amorphous W60Si20N20 by DFT (r2SCAN) (remark: a learned potential made the glass; this method failed its lab check) → κ_tot(300 K) 3.71 W/mK, electronic thermal conductivity at 300 K 3.23 W/mK, vibrational thermal conductivity at 300 K 0.48 W/mK
Mo50Ni50 glass (at.%) by DFT (r2SCAN) (remark: a learned potential made the glass; some cells are partly ordered; this method failed its lab check) → κ_tot(300 K) 7.19 W/mK, electronic thermal conductivity at 300 K 6.33 W/mK, vibrational thermal conductivity at 300 K 0.85 W/mK
Cu56Ca32B12 glass (at.%) by DFT (r2SCAN) (remark: a learned potential made the glass; this method failed its lab check) → κ_tot(300 K) 5.15 W/mK, electronic thermal conductivity at 300 K 4.67 W/mK, vibrational thermal conductivity at 300 K 0.48 W/mK